Computed values

HSE06 hybrid DFT gives La on Hf's site next to Mg on Hf's site in HfO2 (space group Pca21) (charge 0, spin 1/2, about C1 symmetry) (remark: the electron may be partly the host's own) a combined contribution of all hafnium atoms to the net spin magnetisation of -0.03 electrons, a combined contribution of all lanthanum atoms to the net spin magnetisation of 0.00 electrons, a combined contribution of all magnesium atoms to the net spin magnetisation of 0.00 electrons and a combined contribution of all oxygen atoms to the net spin magnetisation of 1.03 electrons.